| Compound | Symmetry | System | Theory | Volume [Å³/atom] |
|---|---|---|---|---|
| Ti3MoNi4 | R-3m | - | r²SCAN | 13.3 |
| Li2MnZrSe4 | P2/m | spins antiparallel between neighbouring (001) planes | GGA-PBEsol | 19.6 |
| AuPd3 | Cmmm | - | optB88-vdW | 16.1 |
| PbZnTe2 | P4/mmm | - | BEEF-vdW | 29.4 |
| Sc4PtNi2Al | R-3m | (0001) in-plane biaxial strain of -1.5% | PET-OMAD-S (machine-learned potential) | 16.5 |
| Cu2Te | Cmcm | -1% biaxial strain in the (010) plane | r2SCAN+D4+SOC | 19.3 |
| Zn3Hg5S8 | Pm | - | r²SCAN | 23.4 |
| Fe4PtPd | F-43m | -1% uniaxial strain along [001] | EAM (force field) | 12.5 |